Simulation summary

Measurements on Pt (Fm-3m) find a mean surface energy of 2.28 J/m² (solid at melting point). With TM, we obtain for the Pt(10-10) surface (P63/mmc, #194) (9.5 Å film) (remark: doubtful: it includes the strain energy of another functional's geometry) a specific surface energy of 1.8 J/m².
With PBEsol, we obtain for Ca1 Cu4 O6 Sr1 (Pmm2, #25) a reflectivity R(λ = 589 nm) of 21.35 %, a n at 589 nm of 1.497, an extinction coefficient at 589 nm of 1.174, a n at 193 nm of 1.470 and an extinction coefficient at 193 nm of 1.035.
With r2SCAN, we obtain for ScIrO4 (P21/c) a calculated band gap of 0.0 eV.
Calculations on a neutral vanadium-on-Te antisite (site 2 of 4) in Ta1 Te8 V3 (P-6m2, #187) (36-atom cell, from the pure elements) with r2SCAN+D3(BJ) (remark: doubtful: it includes the strain energy of another functional's geometry) yield an E_form of 3.1 eV.
With r2SCAN+SOC, we obtain for a neutral Zr vacancy in ZrTiPd (P4/mmm) (54-atom cell) a N(E) within ~0.4 eV of EF of 0.803 states/eV per atom.
Calculations on the Cu2 F8 Zr1(101) surface (I422, #97) (9.4 Å film) with r2SCAN+D3(BJ)-ATM yield a net magnetic moment μ of 0.2 Bohr magnetons per atom.
Calculations on the Ag3 Cu1(100) surface (P4/nmm, #129) (7.1 Å film) with PBEsol yield a workfunction of 4.3 eV.
Calculations on a nanosheet of Cu2 S3 Zr1 with r2SCAN yield an a of 3.657 Å, a cell length b of 10.98 Å and a geometric thickness (center to center of the outermost atoms) of 3.154 Å.
Calculations on the neutral point defect Vac_Fe (site 2 of 2) in Fe2 Rb4 S5 (P-1, #2) (44-atom cell) with HSE06 (remark: not the ground state) yield a N(E) within ~0.4 eV of EF of 0.147 states/eV per atom, a degree of spin polarisation around EF of 54.10 %, a total spin magnetic moment of the cell of 24 μ_B and a maximum site-projected spin moment of 3.594 μ_B.
Calculations on the Al3 Ga2 Ru1 Sc3(10-10) surface (P-62m, #189) (5.7 Å film) with r2SCAN yield a specific surface energy of 1.7 J/m².
With PBEsol+DMFT, we obtain for the point defect Ru_In in CuAl2-type AgIn2 (1 in 16) a largest paramagnetic-state d-shell local moment at long times of 0.174 μ_B and a maximum instantaneous local moment of a d shell of 1.469 μ_B.
With SCAN+rVV10, we obtain for Sn1 Te2 (R-3m, #166) a volume of 31 Å3/atom.
Calculations on a thin film exposing the (311) face of Li2 O1 (about 14 Å thick) with TM (remark: doubtful) yield an E_vac − E_CBM of 3.4 eV.
Calculations on a neutral Pd vacancy (14-fold site) in LaPd8Cu4 (C2/m) (26-atom cell, from the pure elements) with PBEsol yield an E_form of 1.5 eV.
With r2SCAN, we obtain for Pb substituting for Bi (7-fold site) in La3HfBi5 (P63/mcm) (10% Pb) a N(E) within ~0.4 eV of EF of 0.358 states/eV per atom.
Calculations on a thin film exposing the (11-20) face of Al2 La2 Se1 (about 9 Å thick (on the ordered crystal's own axes)) with HISS (remark: doubtful: this k-mesh is coarse for a metal) yield a workfunction of 3.6 eV.